Calculated properties

Formula; System; Method; Remark; net GPC (W, 300 °C) [atoms/nm²]; net GPC (W, 400 °C) [atoms/nm²]
three-reactant thermal ALD of tungsten on the W(110) facet, with a WCl5 dose, then a CH3CH2I dose, then a H2 dose; doses: 10 Pa for 2 s then 100 Pa for 10 s then 100 Pa for 10 s, with 5 s purges; a mean-field microkinetic model on r²SCAN+rVV10//rev-vdW-DF2 (worse than guessing on published processes); "this model missed its lab check; depends on steps whose barriers are unknown; no growth of W, with solid WC favoured; that may be false, as this functional puts deposition too far uphill"; 0.00; 0.12